First-principles data

Within PET-OMat-S (machine-learned potential), YWO4 in I41/a, #88 (at 12 GPa) is found to have a volume of 11.3 Å³/atom.

MnGa2Al6 in P-62m, #189 was studied in PBEsol, where its volume equals 15.4 Å³/atom.

Within PBEsol, LaAlTa2O8 in P2, #3 is found to have a calculated direct band gap of 3.787 eV.

BaTiP2 in P4/nmm, #129 was studied in PBEsol, where its formation energy per atom equals -1.08 eV atom⁻¹.